When migration of zirconium in the plane of the coincidence interface between Ir(111) and the Ti-terminated (111) face of TiN (16:13 supercell match, relative rotation 13.9°, with the strain (0.8% and 0.8%) applied to TiN) is calculated with PBEsol (remark: the same calculation in r2SCAN missed its lab check; an idealized interface; metastable, as the host can rebuild around the defect), the energy of the Zr–vacancy pair on the Ir lattice sites above the Zr ground-state configuration there is 1.19 eV.